Computed values

* non-crystalline Si0.05C0.9N0.05 (density 2.710 g/cm³): r2SCAN+rVV10 (remark: a learned potential made the glass) E 385 GPa, average CN 3.29, average distance between bonded atoms 1.510 Å, formation energy per atom (E_form) 0.534 eV atom⁻¹, pressure 5.2 GPa
* amorphous C57Si35H8 at 2.580 g/cm³: r2SCAN+rVV10 (remark: a learned potential made the glass) E 241 GPa, average distance between bonded atoms 1.839 Å, formation energy per atom (E_form) 0.327 eV atom⁻¹, pressure -4.9 GPa
* non-crystalline Si0.26C0.38N0.36 (density 2.742 g/cm³): r2SCAN+rVV10 (remark: a learned potential made the glass) E 247 GPa, average CN 3.29, average distance between bonded atoms 1.646 Å, formation energy per atom (E_form) -0.281 eV atom⁻¹, pressure 0.13 GPa
* amorphous C60B18N17H5 at 2.364 g/cm³: r2SCAN+rVV10 (remark: a learned potential made the glass) E 256 GPa, average CN 3.14, average distance between bonded atoms 1.463 Å, formation energy per atom (E_form) 0.120 eV atom⁻¹, pressure 3.5 GPa